Computed values

compound, symmetry, theory, result, experiment
ScPd4H2, I4/m, r²SCAN, mass density 9.13 g cm⁻³; energy above the convex hull of competing phases 125 meV/atom; cohesive energy of the solid 4.01 eV/atom; total DOS at the Fermi energy 0.41 per eV per atom, -
NbNiSi, Pnma, r²SCAN, mass density 7.43 g cm⁻³; energy above the convex hull of competing phases -47 meV/atom; cohesive energy of the solid 6.01 eV/atom; total DOS at the Fermi energy 0.61 per eV per atom, -
TiBeB, P-6m2, r²SCAN, mass density 3.86 g cm⁻³; cohesive energy of the solid 5.47 eV/atom; total DOS at the Fermi energy 0.345 per eV per atom, -
Ba3GaS4Cl, I4/mcm, r2SCAN+rVV10, mass density 4.47 g cm⁻³; energy above the convex hull of competing phases -28 meV/atom; cohesive energy of the solid 4.79 eV/atom, -
RbPd5TlTe2, P4/mmm, r²SCAN, mass density 8.72 g cm⁻³; energy above the convex hull of competing phases -28 meV/atom; cohesive energy of the solid 3.61 eV/atom; total DOS at the Fermi energy 0.34 per eV per atom, -
Ge2SiH, R-3m, r2SCAN+rVV10, mass density 3.89 g cm⁻³; energy above the convex hull of competing phases 36 meV/atom; cohesive energy of the solid 3.78 eV/atom, -
Ba3SbF4, P-3m1, r2SCAN+rVV10, mass density 5.11 g cm⁻³; cohesive energy of the solid 4.93 eV/atom; total DOS at the Fermi energy 0.257 per eV per atom, -
MoP3, Pnma, r²SCAN, mass density 4.85 g cm⁻³; energy above the convex hull of competing phases 114 meV/atom; cohesive energy of the solid 4.29 eV/atom; total DOS at the Fermi energy 0.40 per eV per atom, -
bromine trichloride, R-3, r2SCAN+rVV10, mass density 2.70 g cm⁻³; energy above the convex hull of competing phases 65 meV/atom; cohesive energy of the solid 1.46 eV/atom, -
anti-K2NiF4-type Ca4Bi2O, -, r2SCAN+rVV10, mass density 5.40 g cm⁻³; energy above the convex hull of competing phases -65 meV/atom; cohesive energy of the solid 4.16 eV/atom, -
Cs2TlBiF6, Fm-3m, r²SCAN, mass density 5.62 g cm⁻³; energy above the convex hull of competing phases 26 meV/atom; cohesive energy of the solid 3.70 eV/atom, -
Be2SiO4, R-3, r²SCAN, mass density 2.97 g cm⁻³; energy above the convex hull of competing phases -15 meV/atom; cohesive energy of the solid 6.39 eV/atom, density 3 g/cm³ (phenacite)
CuNbBr3Cl3, R3, r2SCAN+D4, mass density 3.79 g cm⁻³, -
TcSb2, I4/mcm, r²SCAN, mass density 9.34 g cm⁻³; cohesive energy of the solid 3.71 eV/atom; total DOS at the Fermi energy 0.511 per eV per atom, -
AlTeBr3Cl4, P213, r2SCAN+D4, mass density 2.90 g cm⁻³; energy above the convex hull of competing phases 15 meV/atom, -
Hg(IO3)2, P21/c, r2SCAN+D4, mass density 6.91 g cm⁻³; energy above the convex hull of competing phases 21 meV/atom, -
ArCs2PdBr6, Fm-3m, r2SCAN+rVV10, mass density 4.20 g cm⁻³; cohesive energy of the solid 2.51 eV/atom, -
SrPdP, P-6m2, r²SCAN, mass density 5.65 g cm⁻³; energy above the convex hull of competing phases -50 meV/atom; cohesive energy of the solid 4.21 eV/atom; total DOS at the Fermi energy 0.44 per eV per atom, -
tetragonal CsPb2Br5, I4/mcm, r2SCAN+rVV10, mass density 5.87 g cm⁻³; energy above the convex hull of competing phases -17 meV/atom; cohesive energy of the solid 3.14 eV/atom, -
pyrochlore Sn2Ta2O7, -, r²SCAN, mass density 7.87 g cm⁻³; cohesive energy of the solid 6.21 eV/atom, "density 8.33 g/cm³ (sukulaite, synthetic)"
LaOS, Cmce, r²SCAN, mass density 5.29 g cm⁻³; energy above the convex hull of competing phases -2 meV/atom; cohesive energy of the solid 6.14 eV/atom, -
Zr2SI2, R-3m, r2SCAN+rVV10, mass density 5.82 g cm⁻³; energy above the convex hull of competing phases 66 meV/atom; cohesive energy of the solid 4.91 eV/atom; total DOS at the Fermi energy 0.35 per eV per atom, -
bismuth titanate, Cc, r²SCAN, mass density 7.96 g cm⁻³; energy above the convex hull of competing phases -14 meV/atom; cohesive energy of the solid 5.30 eV/atom, "Bi4Ti3O12 (orthorhombic, Aea2): density 7.85 g/cm³"
NaInSi2O6 clinopyroxene, -, r2SCAN+rVV10, mass density 4.18 g cm⁻³; energy above the convex hull of competing phases -35 meV/atom; cohesive energy of the solid 5.74 eV/atom, "density 4.13 g/cm³ (pyroxene, calculated from X-ray cell)"